[r2SCAN] CaScSb (I4/mmm): electronic DOS at the Fermi energy normalised by its emptier-side mean = 1.1, mean DOS on the emptier side of the Fermi level = 0.44 per eV per atom